Calculated properties

1. sapphire (aluminum(III) oxide), C dopant on an Al site (C_Al), energetically preferred configuration in each charge state: DFT-HSE06 (remark: the supercell may bias an open shell's anisotropy; not checked against measurements) defect level E(0/-1) − E_v, hydrostatic strain with ΔV/V₀ = -1.5% 5.081 eV, defect level E(0/-1) − E_v, hydrostatic strain with ΔV/V₀ = +1.5% 4.992 eV, CTL (0/-1) referenced to the valence band edge, -2% in-plane biaxial strain on (001) 5.240 eV, defect level E(0/-1) − E_v, uniaxially stressed along [100] to -1% strain 5.071 eV, defect level E(0/-1) − E_v, uniaxially stressed along [100] to +1% strain 4.963 eV
2. symmetrical tilt grain boundary (22-43)[1-100] in hcp hafnium: DFT-r2SCAN minimum Hf-Hf distance 2.84 angstrom
3. hydroxylated monoclinic HfO2(-111), with 2.3 terminal OH and 2.3 bridging OH per nm², reaction O-H* + AlMe2(OiPr) → O-AlMe(OiPr)* + CH4 (first ligand exchange), simulation cell of area 1.31 nm²: HSE06-D3(BJ)//r²SCAN+rVV10 (remark: r2SCAN+rVV10 missed its lab check on barriers) barrier height ΔE‡ referenced to the adsorbed reactant state 0.68 eV, relative energy of the TS (separated reactants = 0) -2.71 eV, reverse barrier from the adsorbed products 1.95 eV
4. InGaZnO4 (amorphous, quench rate = 3 K/ps), O atom (bonded to 1 In, 1 Ga and 1 Zn; 3.48 Å from the defect) at an O vacancy holding one H (charge -1; as H on metal; the missing O was bonded to 2 In and 1 Zn; nearest metals Zn at 1.4 Å, Ga at 1.5 Å, In at 2.4 Å, Zn at 2.9 Å and Zn at 3.5 Å): HSE06 on r²SCAN geometries (remark: such values missed their lab check; a learned potential made the glass; metals trap two of the electrons, and in HSE06 such forms are almost never as stable as charge +1) ¹⁷O quadrupolar coupling constant C_Q 5.47 MHz
5. zinc-blende ZnSe [F-43m], B dopant on a Se site (B_Se): r²SCAN with HSE06 band edges no-phonon line energy for electron trapping by the defect in charge state 0 1.33 eV, relaxation energy for electron capture in charge state 0 1.19 eV, mean phonon energy E_ph for capture of an electron by the 0 charge state 16 meV, Huang–Rhys factor (lower bound) for electron capture in the 0 charge state 75.6, classical NMP barrier (e⁻ capture, initial charge state 0) 0.00 eV
6. wurtzite GaN [P63mc], Na on Ga's site, net spin 3 μB at charge +1 and 2 μB at charge 0: DFT-r2SCAN (remark: the spin is unsure; this method missed its lab check) E(1+/0) - E_VBM 0.10 eV, donor ionization energy (1+/0) 2.27 eV
7. MoO2F2_ads + AlH3_ads → AlH3F_ads + MoO2F_ads over Mo(110): r²SCAN+rVV10//rev-vdW-DF2 (remark: the same calculation in rev-vdW-DF2 missed its lab check; a much lower path may exist; DFT didn't follow the whole path; a reactant or product has no intact minimum) energy barrier measured from the isolated adsorbed reactants 1.20 eV
8. Ti-doped polar orthorhombic HfO2 (Pca2₁) with Ti on 6.25% of cation sites, (111) film, +1% biaxial strain, Hf30Ti2O64 SQS cell, homogeneous polarization switching with polar and spacer layers interchanged: HSE06 on r²SCAN+rVV10 geometries calculated band gap (at the transition state) 5.11 eV
9. H⁻ formation from gaseous OCH2CF3 by electron-induced ion-pair dissociation, leaving CF3CHO⁺, parent molecule: 2,2,2-trifluoroethoxyl radical: CCSD(T)//ωB97X-D3(BJ) (remark: not checked against measurements) thermochemical threshold at 0 K 11.43 eV
10. isolated neutral Ne–Rb atom pair, most stable electronic state found, E = 0 for the dissociated atoms: scalar-relativistic Hartree-Fock (remark: not checked against measurements) V(r = 0.5 Å) 785.7 eV, V(r = 0.6 Å) 463.7 eV, V(r = 0.7 Å) 274.0 eV, V(r = 0.8 Å) 164.9 eV, V(r = 0.9 Å) 103.7 eV, V(r = 1 Å) 68.67 eV
11. In-Ga-Zn oxide (amorphous, 3:1:2 metal atomic ratio), Zn atom (bonded to 4 O; 3.59 Å from the defect) at an O vacancy holding two H (charge 0; as two H on metals; the missing O was bonded to 4 In; nearest metals In at 1.9 Å, In at 2.2 Å, In at 2.4 Å, In at 2.4 Å and Ga at 3.4 Å): LAK on r²SCAN geometries (remark: such values missed their lab check; a learned potential made the glass) ⁶⁷Zn quadrupolar coupling constant C_Q -26.6 MHz
12. anatase TiO2 with 1 Y for Ti and 1 V for Ti in 8 formula units, lowest arrangement found, stress-free, space group Cmm2, the ideal anatase cell's axes a ≤ b: DFT (LDA) (remark: the same calculation in PBEsol on the r2SCAN+rVV10 structure missed its lab check; functionals give different space groups) high-frequency dielectric constant along a 6.65, electronic dielectric constant ε_∞ along b 6.31, high-frequency dielectric constant along c 5.57
13. tetragonal HfO2:Ce (P42/nmc, Ce at 6.25% of cations), epitaxially strained to the (001) plane of the polar phase at -3% biaxial strain, in its own lowest-energy orientation, single Hf30Ce2O64 SQS: HSE06 on r²SCAN+rVV10 geometries (remark: the same calculation in r2SCAN+rVV10 missed its lab check) energy above the polar Pca2_1 film 20.1 meV per formula unit
14. free-standing ZrO2 slab (parent phase: tetragonal P42/nmc, orientation: (101), cation layers: 5), 3 adsorbed NH3 per face per 45 Å² surface unit cell, indices based on a 3.6 × 3.6 × 5.2 Å unit cell: one-shot HSE06 on r²SCAN+rVV10 orbitals and geometries (remark: not checked against measurements; it may have no barrier to the lower form; only metastable) E_surf (mean of both faces, relative to the crystal and free NH3 at 0 K) 0.41 J m⁻², E − E_ref (ref.: bulk monoclinic P21/c with isolated NH3 at 0 K) 214.3 meV per cation, reaction energy per NH3 taken up by the bare film (negative if exothermic) -0.705 eV
15. InP(001) 2×2 surface under H coverage, neutral Ga atom on In's site, each dimer carrying one hydrogen atom, supercell area 1.39 nm²: r²SCAN+rVV10 mean Ga–host bond length d_avg at a site in the second atomic layer 2.42 angstrom, mean length of the Ga atom's bonds to the host (in the fourth atomic layer) 2.36 Å, mean Ga-host bond distance (Ga in the 6th atomic layer) 2.39 angstrom, mean length of the Ga atom's bonds to the host (in the eighth atomic layer) 2.38 Å, mean length of the Ga atom's bonds to the host (in the tenth atomic layer) 2.39 Å
16. AsH3 on hydroxylated wurtzite ZnO (10-10) with 3.0 on-top OH, 3.0 bridging OH and 3.0 co-adsorbed H2O molecules per nm², associative (non-dissociative) adsorption at 0.75 nm⁻²: r²SCAN+rVV10 net Bader charge of the adsorbate 0.03 e, vacuum-level change caused by the adsorbate -0.05 eV